First-principles data

Crystal	System	Functional	Remark	Infrared intensity I⊥ (per cell, field perpendicular to the surface plane) [km/mol]
otherwise H-terminated Si(110)	band of the Si-H stretch of SiH3 bonded to Si (2 modes per cell) at the reacting site after the step Si2H6(g) → Si2H5* + H* (at two bonded surface atoms (bare Si and bare Si)), in-plane cell area of 1.3 nm²	r2SCAN+rVV10	not checked against measurements; this method's intensities are noisy on Si and Ge, and weak ones by twofold or more; the product may have lower forms	67